{"compound": "LaGa2", "space_group": "#191", "system": "with the lattice vectors of YGa2", "method": "r²SCAN", "mean distance to the closest neighbouring atom [Å]": 2.665, "average distance from the La site to its 12 nearest neighbors [Å]": 3.177}
{"compound": "GaAlN2", "space_group": "P4/mmm", "system": "-3% uniaxial strain along [001], other dimensions held", "method": "GGA-PBEsol", "mean distance to the closest neighbouring atom [Å]": 2.009, "shortest Al nearest-neighbour distance [Å]": 2.009, "maximum distance from Al to its first-shell neighbors [Å]": 2.070}
{"compound": "Rb2PtSe2", "space_group": "Immm", "system": "on the lattice of Rb2PtS2", "method": "GGA-PBEsol", "mean distance to the closest neighbouring atom [Å]": 2.796, "average distance from the Se site to its 2 nearest neighbors [Å]": 2.444}
{"compound": "TaNbB2", "space_group": "#187", "system": "with the lattice vectors of TaNbC2", "method": "r²SCAN", "mean distance to the closest neighbouring atom [Å]": 2.134, "average distance from the B site to its 5 nearest neighbors [Å]": 2.166}
{"compound": "Ti2CO", "space_group": "#166", "system": "with the lattice vectors of Ti2CN", "method": "GGA-PBEsol", "mean distance to the closest neighbouring atom [Å]": 2.098, "average distance from the O site to its 6 nearest neighbors [Å]": 2.180}
{"compound": "GeIn", "space_group": "Pm-3m", "system": "on the lattice of PdIn", "method": "GGA-PBEsol", "mean distance to the closest neighbouring atom [Å]": 2.812, "average distance from the Ge site to its 8 nearest neighbors [Å]": 2.812}
{"compound": "MgCu2-type BaRh2", "system": "with the lattice vectors of SrRh2", "method": "GGA-PBEsol", "mean distance to the closest neighbouring atom [Å]": 2.853, "average distance from the Ba site to its 16 nearest neighbors [Å]": 3.198}
{"compound": "B3N2P", "space_group": "I-4m2", "system": "+2% biaxial strain in the (100) plane, other dimensions held", "method": "GGA-PBEsol", "mean distance to the closest neighbouring atom [Å]": 1.685, "shortest N nearest-neighbour distance [Å]": 1.638, "maximum distance from N to its first-shell neighbors [Å]": 1.666}
{"compound": "B1 magnesium sulfide", "system": "shear strain of +3% between the [110] and [001] directions", "method": "GGA-PBEsol", "mean distance to the closest neighbouring atom [Å]": 2.591, "shortest Mg nearest-neighbour distance [Å]": 2.591, "maximum distance from Mg to its first-shell neighbors [Å]": 2.591}
{"compound": "AlB2-type scandium diboride", "system": "shear strain of +3% between the [11-20] and [0001] directions", "method": "GGA-PBEsol", "mean distance to the closest neighbouring atom [Å]": 2.029, "shortest B nearest-neighbour distance [Å]": 1.805, "maximum distance from B to its first-shell neighbors [Å]": 1.806}
{"compound": "graphite (carbon)", "space_group": "#194", "system": "+1.5% biaxial strain parallel to (0001), zero out-of-plane strain", "method": "rev-vdW-DF2", "mean distance to the closest neighbouring atom [Å]": 1.446, "shortest C nearest-neighbour distance [Å]": 1.446, "maximum distance from C to its first-shell neighbors [Å]": 1.446}
{"compound": "AuZn", "space_group": "Pm-3m", "system": "on the lattice of CuZn", "method": "GGA-PBEsol", "mean distance to the closest neighbouring atom [Å]": 2.516, "average distance from the Au site to its 8 nearest neighbors [Å]": 2.516}
{"compound": "In2PSb", "space_group": "#160", "system": "with the lattice vectors of In2PAs", "method": "GGA-PBEsol", "mean distance to the closest neighbouring atom [Å]": 2.531, "average distance from the Sb site to its 4 nearest neighbors [Å]": 2.679}
{"compound": "GaBP2", "space_group": "#115", "system": "-1.5% biaxial strain parallel to (001), zero out-of-plane strain", "method": "GGA-PBEsol", "mean distance to the closest neighbouring atom [Å]": 2.080, "shortest P nearest-neighbour distance [Å]": 2.016, "maximum distance from P to its first-shell neighbors [Å]": 2.272}
{"compound": "VTaNbC3", "space_group": "#107", "system": "with the lattice vectors of TiTaNbC3", "method": "GGA-PBEsol", "mean distance to the closest neighbouring atom [Å]": 2.141, "average distance from the V site to its 6 nearest neighbors [Å]": 2.189}
{"compound": "Ga3AlP4", "space_group": "#115", "system": "with the lattice vectors of Ga3AlAs4", "method": "GGA-PBEsol", "mean distance to the closest neighbouring atom [Å]": 2.453, "average distance from the P site to its 4 nearest neighbors [Å]": 2.454}